Relaxed structures from a DFT study of As substituting for Si at the coincidence interface of Si-terminated NiSi2(111) with N-terminated TiN(111)

They can include metastable forms and reference structures, such as a clean host or a free molecule. Learned potentials proposed many of the starting structures, and made any amorphous part.

A slab (AsN48Ni36Si71Ti36), relaxed in r2SCAN with the first 45 atoms held:
192
Lattice="9.52 3.2978 0 -7.616 6.5957 0 0 0 37.05" pbc="T T F"
Ti 0.306 1.656 12.431
Ti 2.287 3.661 12.417
Ti -0.454 4.377 12.404
Ti -3.348 4.911 12.533
Ti 3.202 8.759 12.548
Ti -2.504 2.222 12.554
Ti 5.094 3.204 12.62
Ti 4.212 5.913 12.556
Ti 1.45 6.527 12.563
Ti -1.447 7.036 12.591
Ti -4.405 7.54 12.559
Ti 0.417 9.352 12.62
N 1.895 2.041 13.598
N -0.888 2.814 13.59
N 1.159 4.834 13.589
N 6.697 3.858 13.659
N -1.688 5.34 13.724
N 0.177 7.631 13.656
N -2.803 8.081 13.655
N 0.099 0.089 13.759
N -3.789 3.319 13.809
N 3.753 4.257 13.755
N -4.71 5.871 13.808
N 3.059 7.093 13.819
Si -4.98 4.329 14.694
Si 1.004 1.163 14.906
Si -1.187 4.036 14.895
Si 2.369 4.491 14.895
Si 6.536 4.207 15.338
Si 0.58 7.601 15.334
Si -3.011 7.752 15.336
Ni -3.132 3.182 15.876
Ni -4.908 6.486 15.88
Ni 2.627 6.594 15.879
Ni 0.74 3.223 16.095
Ni 8.427 3.162 16.114
Ni 4.562 3.312 16.117
Ni -1.251 6.493 16.138
Si -1.142 2.089 16.631
Si 2.664 2.154 16.641
Si 0.696 5.419 16.644
Si -3.08 5.336 16.718
Si 4.481 5.473 16.72
Si -1.163 8.72 16.693
Si 2.723 8.744 16.725
N 1.996 2.124 6.501
N -0.874 2.677 6.5
N -3.728 3.229 6.519
N 6.744 3.774 6.528
N 3.9 4.328 6.516
N 1.041 4.886 6.5
N -1.82 5.434 6.512
N -4.672 5.974 6.518
N 2.944 7.082 6.52
N 0.085 7.636 6.526
N -2.762 8.175 6.526
N 1.986 9.821 6.516
Ti -1.184 1.028 7.331
Ti 3.579 2.681 7.33
Ti 0.72 3.23 7.298
Ti -2.134 3.782 7.318
Ti -4.992 4.329 7.335
Ti 5.485 4.878 7.342
Ti 2.627 5.426 7.322
Ti -0.233 5.98 7.326
Ti -3.09 6.533 7.337
Ti -5.947 7.078 7.322
Ti 1.67 8.173 7.342
Ti -1.183 8.726 7.362
N 0.393 1.575 8.839
N 2.318 3.772 8.839
N -0.547 4.34 8.835
N 5.162 3.218 8.886
N -3.403 4.881 8.879
N -6.265 5.43 8.883
N 7.048 5.429 8.867
N 4.211 5.973 8.883
N 1.366 6.543 8.866
N -1.489 7.083 8.881
N -4.349 7.61 8.865
N 0.394 9.285 8.886
Ti 1.992 2.112 9.978
Ti -0.881 2.685 9.973
Ti 3.898 4.327 10.013
Ti 1.054 4.89 9.973
Ti -1.818 5.434 9.998
Ti -4.674 5.966 10.036
Ti -7.534 6.525 10.014
Ti 5.785 6.53 10.035
Ti 2.951 7.086 10.043
Ti 6.732 3.783 10.066
Ti 0.102 7.642 10.061
Ti -2.767 8.16 10.06
N 0.719 3.228 11.178
N -2.138 3.797 11.239
N 2.64 5.42 11.249
N -5.958 7.066 11.249
N 3.586 2.629 11.268
N -4.992 4.328 11.297
N 8.289 4.347 11.269
N 5.463 4.866 11.301
N -0.192 6.013 11.258
N -3.068 6.52 11.29
N 1.669 8.198 11.3
N -1.183 8.73 11.346
Si -3.104 3.208 18.187
Si -4.943 6.488 18.189
Si 2.652 6.56 18.191
Si 0.742 3.219 18.31
Si 8.412 3.229 18.322
Si 4.515 3.268 18.324
Si -1.186 6.474 18.339
Ni -1.201 2.139 19.038
Ni 2.651 2.07 19.041
Ni 0.775 5.447 19.037
Ni -1.165 8.727 19.02
Ni -3.089 5.378 19.086
Ni 4.524 5.461 19.087
Ni 2.685 8.724 19.099
Si 0.726 1.036 19.817
Si -1.149 4.327 19.8
Si 2.641 4.3 19.788
Si 6.435 4.333 19.806
Si -3.06 7.597 19.806
Si 0.749 7.633 19.804
Si -4.973 4.324 19.865
Si -1.175 2.134 21.378
Si 2.647 2.095 21.375
Si -3.08 5.408 21.395
Si 0.753 5.422 21.366
Si 4.55 5.439 21.393
Si -1.163 8.728 21.366
Si 2.649 8.725 21.408
Ni -1.148 4.339 22.123
Ni 2.652 4.287 22.102
Ni 6.453 4.331 22.135
Ni -3.048 7.611 22.13
Ni 0.724 7.622 22.129
Ni 0.716 1.037 22.159
Ni -4.975 4.329 22.195
Si -3.041 3.225 22.928
Si 0.728 3.229 22.945
Si 4.577 3.222 22.915
Si 8.34 3.229 22.943
Si 2.627 6.498 22.875
Si -4.987 6.553 22.926
Si -1.165 6.502 22.959
Si 2.66 4.294 24.45
Si -1.161 4.278 24.54
Si -4.982 4.35 24.496
Si 6.531 4.364 24.546
Si -3.055 7.624 24.476
Si 0.71 7.588 24.471
Si 0.634 1.088 24.597
Ni 2.614 6.475 25.139
Ni 8.326 3.133 25.223
Ni 4.591 3.218 25.198
Ni -3.091 3.266 25.191
Ni 0.773 3.289 25.23
Ni -4.974 6.582 25.201
Ni -1.188 6.508 25.269
Si 4.548 5.428 25.926
Si 2.657 8.684 25.89
Si 2.652 2.174 26.006
Si -3.11 5.431 26.053
Si 0.718 5.438 26.073
Si -1.177 8.709 26.093
Ni -1.125 2.065 26.55
Si -2.997 3.204 27.517
Si 2.59 6.464 27.512
Si 0.656 3.201 27.6
Si 8.403 3.207 27.582
Si 4.555 3.262 27.558
Si -5.016 6.611 27.584
Si -1.202 6.577 27.653
Ni 4.551 5.491 28.13
Ni 2.692 8.581 28.085
Ni 2.676 2.283 28.247
Ni -3.119 5.416 28.331
Ni 0.685 5.436 28.381
Ni -1.199 8.773 28.416
Ni 0.634 1.041 28.733
Si -1.28 2.107 28.995
Si 2.661 4.442 29.142
Si 0.797 7.702 29.143
Si -1.23 4.475 29.163
Si -3.194 7.6 29.176
Si -4.973 4.312 29.281
Si 6.148 4.302 29.359
Si 2.757 9.123 30.307
As 2.334 1.475 30.494
Si 4.38 5.442 30.546

A slab (AsN48Ni36Si71Ti36), relaxed in r2SCAN with the first 45 atoms held:
192
Lattice="9.52 3.2978 0 -7.616 6.5957 0 0 0 37.05" pbc="T T F"
Ti 0.306 1.656 12.431
Ti 2.287 3.661 12.417
Ti -0.454 4.377 12.404
Ti -3.348 4.911 12.533
Ti 3.202 8.759 12.548
Ti -2.504 2.222 12.554
Ti 5.094 3.204 12.62
Ti 4.212 5.913 12.556
Ti 1.45 6.527 12.563
Ti -1.447 7.036 12.591
Ti -4.405 7.54 12.559
Ti 0.417 9.352 12.62
N 1.895 2.041 13.598
N -0.888 2.814 13.59
N 1.159 4.834 13.589
N 6.697 3.858 13.659
N -1.688 5.34 13.724
N 0.177 7.631 13.656
N -2.803 8.081 13.655
N 0.099 0.089 13.759
N -3.789 3.319 13.809
N 3.753 4.257 13.755
N -4.71 5.871 13.808
N 3.059 7.093 13.819
Si -4.98 4.329 14.694
Si 1.004 1.163 14.906
Si -1.187 4.036 14.895
Si 2.369 4.491 14.895
Si 6.536 4.207 15.338
Si 0.58 7.601 15.334
Si -3.011 7.752 15.336
Ni -3.132 3.182 15.876
Ni -4.908 6.486 15.88
Ni 2.627 6.594 15.879
Ni 0.74 3.223 16.095
Ni 8.427 3.162 16.114
Ni 4.562 3.312 16.117
Ni -1.251 6.493 16.138
Si -1.142 2.089 16.631
Si 2.664 2.154 16.641
Si 0.696 5.419 16.644
Si -3.08 5.336 16.718
Si 4.481 5.473 16.72
Si -1.163 8.72 16.693
Si 2.723 8.744 16.725
N 1.996 2.124 6.501
N -0.874 2.677 6.5
N -3.728 3.229 6.519
N 6.744 3.774 6.528
N 3.9 4.328 6.516
N 1.041 4.886 6.5
N -1.82 5.434 6.512
N -4.672 5.974 6.518
N 2.944 7.082 6.52
N 0.085 7.636 6.527
N -2.762 8.175 6.526
N 1.986 9.821 6.516
Ti -1.184 1.028 7.331
Ti 3.579 2.681 7.33
Ti 0.721 3.23 7.298
Ti -2.134 3.782 7.318
Ti -4.991 4.329 7.335
Ti 5.485 4.878 7.343
Ti 2.627 5.426 7.323
Ti -0.233 5.98 7.326
Ti -3.09 6.533 7.337
Ti -5.947 7.078 7.322
Ti 1.67 8.173 7.343
Ti -1.183 8.726 7.362
N 0.393 1.575 8.839
N 2.318 3.772 8.839
N -0.547 4.34 8.835
N 5.162 3.218 8.886
N -3.403 4.881 8.879
N -6.265 5.43 8.883
N 7.048 5.429 8.867
N 4.211 5.973 8.883
N 1.366 6.543 8.866
N -1.489 7.083 8.881
N -4.348 7.61 8.866
N 0.394 9.285 8.886
Ti 1.992 2.111 9.978
Ti -0.881 2.685 9.974
Ti 3.898 4.327 10.013
Ti 1.054 4.89 9.973
Ti -1.817 5.434 9.998
Ti -4.673 5.966 10.036
Ti -7.534 6.525 10.014
Ti 5.785 6.53 10.035
Ti 2.952 7.086 10.043
Ti 6.732 3.783 10.067
Ti 0.103 7.642 10.062
Ti -2.766 8.16 10.06
N 0.719 3.228 11.178
N -2.138 3.798 11.239
N 2.64 5.42 11.249
N -5.958 7.066 11.249
N 3.586 2.629 11.268
N -4.992 4.328 11.297
N 8.289 4.347 11.269
N 5.463 4.866 11.301
N -0.192 6.013 11.259
N -3.068 6.52 11.29
N 1.669 8.198 11.3
N -1.183 8.729 11.346
Si -3.106 3.21 18.186
Si -4.946 6.49 18.188
Si 2.65 6.561 18.19
Si 0.744 3.223 18.308
Si 8.41 3.231 18.322
Si 4.514 3.271 18.325
Si -1.189 6.477 18.339
Ni -1.199 2.144 19.032
Ni 2.653 2.074 19.041
Ni 0.77 5.451 19.038
Ni -1.167 8.731 19.026
Ni -3.093 5.381 19.085
Ni 4.523 5.464 19.089
Ni 2.681 8.725 19.1
Si 0.726 1.039 19.81
Si -1.154 4.33 19.801
Si 2.638 4.305 19.787
Si 6.437 4.34 19.805
Si -3.063 7.598 19.809
Si 0.747 7.634 19.81
Si -4.976 4.327 19.867
Si -1.171 2.143 21.37
Si 2.649 2.098 21.373
Si -3.09 5.41 21.394
Si 0.746 5.427 21.365
Si 4.55 5.442 21.395
Si -1.164 8.738 21.373
Si 2.644 8.724 21.407
Ni 0.719 1.039 22.146
Ni -1.159 4.344 22.123
Ni 2.643 4.291 22.102
Ni 6.463 4.35 22.133
Ni -3.053 7.612 22.14
Ni 0.717 7.623 22.141
Ni -4.983 4.328 22.199
Si -3.05 3.236 22.949
Si 0.717 3.231 22.926
Si 4.583 3.235 22.889
Si 8.342 3.236 22.938
Si -4.991 6.549 22.925
Si 2.623 6.502 22.881
Si -1.17 6.503 22.97
Si 2.675 4.305 24.445
Si -1.176 4.292 24.538
Si -4.986 4.353 24.505
Si -3.046 7.629 24.481
Si 0.712 7.593 24.481
Si 0.652 1.079 24.568
Si 6.566 4.398 24.566
Ni 2.62 6.481 25.147
Ni 8.352 3.141 25.215
Ni 4.635 3.246 25.154
Ni -3.105 3.297 25.227
Ni 0.77 3.292 25.19
Ni -4.975 6.574 25.206
Ni -1.194 6.517 25.29
Si 2.707 2.173 25.895
Si 2.662 8.685 25.905
Si 4.544 5.434 25.959
Si -3.118 5.452 26.095
Si 0.723 5.464 26.058
Si -1.157 8.72 26.08
Ni -1.22 2.048 26.523
Si 4.585 3.251 27.516
Si 2.583 6.423 27.538
As 0.613 3.137 27.586
Si -3.028 3.197 27.568
Si 8.412 3.21 27.589
Si -5.029 6.584 27.639
Si -1.211 6.551 27.686
Ni 2.71 2.241 28.108
Ni 2.669 8.558 28.091
Ni 4.523 5.434 28.182
Ni -3.142 5.424 28.383
Ni 0.682 5.391 28.412
Ni -1.182 8.755 28.395
Ni 0.701 0.992 28.924
Si -1.292 2.056 29.058
Si 0.778 7.657 29.147
Si -3.161 7.675 29.185
Si -1.283 4.471 29.255
Si 4.505 7.6 29.282
Si 6.144 4.247 29.392
Si 2.64 4.369 29.351
Si 2.583 9.002 30.34
Si 2.432 1.914 30.368
Si 4.425 5.446 30.586

A slab (AsN48Ni36Si71Ti36), relaxed in r2SCAN with the first 45 atoms held:
192
Lattice="9.52 3.2978 0 -7.616 6.5957 0 0 0 37.05" pbc="T T F"
Ti 0.306 1.656 12.431
Ti 2.287 3.661 12.417
Ti -0.454 4.377 12.404
Ti -3.348 4.911 12.533
Ti 3.202 8.759 12.548
Ti -2.504 2.222 12.554
Ti 5.094 3.204 12.62
Ti 4.212 5.913 12.556
Ti 1.45 6.527 12.563
Ti -1.447 7.036 12.591
Ti -4.405 7.54 12.559
Ti 0.417 9.352 12.62
N 1.895 2.041 13.598
N -0.888 2.814 13.59
N 1.159 4.834 13.589
N 6.697 3.858 13.659
N -1.688 5.34 13.724
N 0.177 7.631 13.656
N -2.803 8.081 13.655
N 0.099 0.089 13.759
N -3.789 3.319 13.809
N 3.753 4.257 13.755
N -4.71 5.871 13.808
N 3.059 7.093 13.819
Si -4.98 4.329 14.694
Si 1.004 1.163 14.906
Si -1.187 4.036 14.895
Si 2.369 4.491 14.895
Si 6.536 4.207 15.338
Si 0.58 7.601 15.334
Si -3.011 7.752 15.336
Ni -3.132 3.182 15.876
Ni -4.908 6.486 15.88
Ni 2.627 6.594 15.879
Ni 0.74 3.223 16.095
Ni 8.427 3.162 16.114
Ni 4.562 3.312 16.117
Ni -1.251 6.493 16.138
Si -1.142 2.089 16.631
Si 2.664 2.154 16.641
Si 0.696 5.419 16.644
Si -3.08 5.336 16.718
Si 4.481 5.473 16.72
Si -1.163 8.72 16.693
Si 2.723 8.744 16.725
N 1.996 2.124 6.501
N -0.874 2.677 6.5
N -3.728 3.229 6.519
N 6.744 3.775 6.528
N 3.9 4.328 6.516
N 1.041 4.886 6.5
N -1.82 5.434 6.512
N -4.672 5.974 6.518
N 2.944 7.082 6.52
N 0.085 7.636 6.527
N -2.762 8.175 6.526
N 1.986 9.821 6.516
Ti -1.184 1.029 7.331
Ti 3.579 2.681 7.33
Ti 0.72 3.23 7.298
Ti -2.134 3.782 7.318
Ti -4.992 4.33 7.335
Ti 5.485 4.878 7.343
Ti 2.626 5.426 7.323
Ti -0.233 5.98 7.326
Ti -3.09 6.533 7.337
Ti -5.947 7.078 7.322
Ti 1.67 8.173 7.343
Ti -1.184 8.726 7.362
N 0.393 1.575 8.839
N 2.318 3.772 8.839
N -0.547 4.34 8.835
N 5.162 3.218 8.886
N -3.403 4.881 8.879
N -6.265 5.43 8.883
N 7.048 5.429 8.867
N 4.211 5.973 8.883
N 1.366 6.543 8.866
N -1.489 7.083 8.881
N -4.349 7.61 8.866
N 0.394 9.285 8.886
Ti 1.992 2.111 9.978
Ti -0.881 2.685 9.973
Ti 3.898 4.327 10.013
Ti 1.054 4.89 9.973
Ti -1.818 5.434 9.998
Ti -4.673 5.966 10.036
Ti -7.534 6.525 10.014
Ti 5.785 6.53 10.035
Ti 2.951 7.086 10.043
Ti 6.731 3.783 10.067
Ti 0.102 7.642 10.062
Ti -2.766 8.16 10.06
N 0.719 3.228 11.178
N -2.138 3.797 11.239
N 2.64 5.42 11.249
N -5.958 7.066 11.249
N 3.586 2.629 11.268
N -4.992 4.328 11.297
N 8.289 4.347 11.269
N 5.463 4.866 11.301
N -0.192 6.013 11.259
N -3.068 6.52 11.29
N 1.669 8.198 11.3
N -1.183 8.73 11.346
Si -3.103 3.211 18.187
Si -4.943 6.487 18.189
Si 2.654 6.56 18.191
Si 0.744 3.22 18.307
Si 8.413 3.229 18.322
Si 4.516 3.269 18.324
Si -1.188 6.472 18.338
Ni -1.2 2.14 19.036
Ni 2.654 2.07 19.035
Ni 0.775 5.449 19.035
Ni -1.165 8.725 19.019
Ni -3.089 5.379 19.096
Ni 4.528 5.462 19.089
Ni 2.684 8.723 19.103
Si 0.729 1.038 19.811
Si -1.147 4.327 19.803
Si 2.641 4.3 19.782
Si 6.439 4.332 19.804
Si -3.061 7.599 19.813
Si 0.748 7.631 19.808
Si -4.974 4.324 19.871
Si -1.175 2.133 21.372
Si 2.646 2.097 21.368
Si -3.081 5.409 21.405
Si 0.752 5.424 21.362
Si 4.552 5.437 21.392
Si -1.166 8.723 21.366
Si 2.646 8.724 21.41
Ni 0.717 1.041 22.15
Ni -1.143 4.337 22.129
Ni 2.65 4.288 22.091
Ni 6.456 4.321 22.132
Ni -3.054 7.617 22.147
Ni 0.72 7.621 22.139
Ni -4.98 4.327 22.204
Si -3.039 3.217 22.916
Si 0.734 3.224 22.949
Si 4.572 3.232 22.922
Si 8.349 3.229 22.941
Si 2.622 6.489 22.877
Si -4.996 6.554 22.93
Si -1.169 6.501 22.961
Si 2.654 4.293 24.437
Si -4.99 4.338 24.499
Si -1.152 4.266 24.544
Si 6.537 4.344 24.539
Si -3.071 7.646 24.489
Si 0.7 7.578 24.479
Si 0.639 1.082 24.592
Ni 2.594 6.457 25.138
Ni 8.344 3.126 25.222
Ni -3.073 3.234 25.171
Ni 0.791 3.271 25.244
Ni 4.579 3.25 25.212
Ni -4.991 6.588 25.205
Ni -1.208 6.51 25.274
Si 2.659 8.667 25.903
Si 2.666 2.178 26.033
Si -3.129 5.415 25.995
Si 4.546 5.46 25.958
Si 0.685 5.416 26.07
Si -1.18 8.727 26.059
Ni -1.103 2.052 26.582
Si -2.943 3.172 27.482
Si 2.49 6.435 27.504
Si 8.441 3.148 27.572
Si 0.714 3.171 27.641
Si 4.579 3.386 27.57
Si -1.291 6.577 27.631
Si -5.059 6.744 27.615
Ni 2.838 8.524 28.107
Ni -3.296 5.329 28.22
Ni 4.542 5.683 28.187
Ni 2.753 2.318 28.298
Ni -1.188 8.793 28.348
Ni 0.575 5.435 28.381
Ni 0.542 1.007 28.653
Si -1.3 2.128 29.042
Si 2.624 4.474 29.137
Si -3.134 7.6 29.117
Si 0.777 7.685 29.141
Si -1.349 4.513 29.269
Si 6.116 4.351 29.36
Si 4.406 7.692 29.768
Si 2.402 9.136 30.282
Si 4.323 5.385 30.591
As -3.102 5.622 30.636

A slab (N48Ni36Si72Ti36), relaxed in r2SCAN with the first 45 atoms held:
192
Lattice="9.52 3.2978 0 -7.616 6.5957 0 0 0 37.05" pbc="T T F"
Ti 0.306 1.656 12.431
Ti 2.287 3.661 12.417
Ti -0.454 4.377 12.404
Ti -3.348 4.911 12.533
Ti 3.202 8.759 12.548
Ti -2.504 2.222 12.554
Ti 5.094 3.204 12.62
Ti 4.212 5.913 12.556
Ti 1.45 6.527 12.563
Ti -1.447 7.036 12.591
Ti -4.405 7.54 12.559
Ti 0.417 9.352 12.62
N 1.895 2.041 13.598
N -0.888 2.814 13.59
N 1.159 4.834 13.589
N 6.697 3.858 13.659
N -1.688 5.34 13.724
N 0.177 7.631 13.656
N -2.803 8.081 13.655
N 0.099 0.089 13.759
N -3.789 3.319 13.809
N 3.753 4.257 13.755
N -4.71 5.871 13.808
N 3.059 7.093 13.819
Si -4.98 4.329 14.694
Si 1.004 1.163 14.906
Si -1.187 4.036 14.895
Si 2.369 4.491 14.895
Si 6.536 4.207 15.338
Si 0.58 7.601 15.334
Si -3.011 7.752 15.336
Ni -3.132 3.182 15.876
Ni -4.908 6.486 15.88
Ni 2.627 6.594 15.879
Ni 0.74 3.223 16.095
Ni 8.427 3.162 16.114
Ni 4.562 3.312 16.117
Ni -1.251 6.493 16.138
Si -1.142 2.089 16.631
Si 2.664 2.154 16.641
Si 0.696 5.419 16.644
Si -3.08 5.336 16.718
Si 4.481 5.473 16.72
Si -1.163 8.72 16.693
Si 2.723 8.744 16.725
N 1.996 2.125 6.501
N -0.874 2.678 6.5
N -3.729 3.229 6.519
N 6.744 3.775 6.528
N 3.9 4.328 6.516
N 1.041 4.887 6.5
N -1.82 5.435 6.512
N -4.672 5.974 6.518
N 2.943 7.083 6.52
N 0.085 7.637 6.526
N -2.763 8.176 6.526
N 1.985 9.822 6.516
Ti -1.185 1.029 7.331
Ti 3.578 2.682 7.33
Ti 0.72 3.231 7.297
Ti -2.135 3.782 7.318
Ti -4.992 4.33 7.335
Ti 5.485 4.878 7.342
Ti 2.626 5.427 7.322
Ti -0.233 5.981 7.326
Ti -3.09 6.533 7.337
Ti -5.947 7.078 7.322
Ti 1.67 8.174 7.342
Ti -1.184 8.727 7.362
N 0.393 1.575 8.839
N 2.317 3.772 8.839
N -0.547 4.34 8.835
N 5.161 3.219 8.886
N -3.403 4.881 8.879
N -6.265 5.43 8.883
N 7.048 5.429 8.867
N 4.211 5.973 8.883
N 1.366 6.543 8.866
N -1.489 7.083 8.881
N -4.349 7.611 8.865
N 0.394 9.285 8.886
Ti 1.992 2.111 9.978
Ti -0.881 2.685 9.973
Ti 3.898 4.327 10.013
Ti 1.054 4.89 9.973
Ti -1.818 5.434 9.998
Ti -4.674 5.966 10.036
Ti -7.534 6.525 10.013
Ti 5.785 6.531 10.035
Ti 2.951 7.086 10.043
Ti 6.731 3.784 10.066
Ti 0.102 7.642 10.062
Ti -2.766 8.16 10.06
N 0.719 3.228 11.178
N -2.138 3.797 11.239
N 2.639 5.42 11.249
N -5.958 7.067 11.249
N 3.586 2.629 11.268
N -4.992 4.328 11.297
N 8.289 4.347 11.269
N 5.463 4.866 11.301
N -0.192 6.013 11.258
N -3.068 6.521 11.29
N 1.669 8.198 11.3
N -1.183 8.73 11.346
Si -3.104 3.211 18.187
Si -4.944 6.487 18.189
Si 2.653 6.56 18.191
Si 0.743 3.22 18.307
Si 8.411 3.229 18.323
Si 4.516 3.269 18.323
Si -1.188 6.471 18.338
Ni -1.202 2.141 19.037
Ni 2.654 2.07 19.035
Ni 0.775 5.449 19.036
Ni -1.167 8.724 19.018
Ni -3.089 5.38 19.098
Ni 4.526 5.462 19.09
Ni 2.683 8.724 19.102
Si 0.728 1.039 19.81
Si -1.147 4.328 19.802
Si 2.641 4.299 19.784
Si 6.437 4.33 19.803
Si -3.062 7.599 19.815
Si 0.747 7.632 19.806
Si -4.975 4.325 19.869
Si -1.179 2.134 21.372
Si 2.645 2.097 21.369
Si -3.083 5.411 21.408
Si 0.75 5.424 21.363
Si 4.55 5.437 21.393
Si -1.169 8.721 21.365
Si 2.645 8.726 21.41
Ni 0.714 1.044 22.147
Ni -1.144 4.339 22.129
Ni 2.648 4.287 22.094
Ni 6.453 4.317 22.129
Ni 0.719 7.623 22.136
Ni -4.981 4.327 22.202
Ni -3.057 7.617 22.152
Si -3.041 3.214 22.907
Si 0.732 3.226 22.95
Si 4.571 3.232 22.928
Si 8.348 3.23 22.941
Si 2.62 6.489 22.876
Si -5.001 6.554 22.928
Si -1.169 6.504 22.961
Si 2.653 4.295 24.442
Si -4.991 4.34 24.5
Si -1.155 4.274 24.546
Si 6.53 4.341 24.538
Si -3.074 7.644 24.498
Si 0.7 7.583 24.479
Si 0.636 1.087 24.591
Ni 2.595 6.461 25.134
Ni 8.343 3.132 25.219
Ni -3.072 3.231 25.155
Ni 4.573 3.247 25.222
Ni 0.785 3.277 25.242
Ni -5.001 6.589 25.2
Ni -1.204 6.516 25.275
Si 2.655 8.669 25.908
Si 2.655 2.179 26.034
Si -3.13 5.414 25.987
Si 4.548 5.463 25.954
Si 0.684 5.422 26.073
Si -1.18 8.729 26.062
Ni -1.107 2.058 26.582
Si -2.95 3.19 27.471
Si 2.486 6.442 27.503
Si 0.709 3.184 27.646
Si 8.439 3.157 27.573
Si 4.579 3.39 27.588
Si -5.052 6.746 27.625
Si -1.309 6.573 27.654
Ni 2.84 8.528 28.112
Ni -3.293 5.337 28.203
Ni 4.538 5.69 28.177
Ni 2.748 2.327 28.297
Ni -1.187 8.804 28.345
Ni 0.573 5.442 28.379
Ni 0.536 1.014 28.653
Si -1.298 2.161 29.034
Si 2.628 4.488 29.13
Si 0.773 7.691 29.133
Si -3.146 7.595 29.153
Si -1.361 4.549 29.338
Si 6.119 4.372 29.358
Si -5.074 4.457 29.834
Si 2.389 9.152 30.274
Si 4.325 5.416 30.57
Si -3.091 5.657 30.593
